Simulation summary

With r²SCAN, we obtain for a W_In center in ordered In0.25Al0.75As in P-43m (an ordered alloy) a Q_Bader(W), q = +1 of 1.01 e.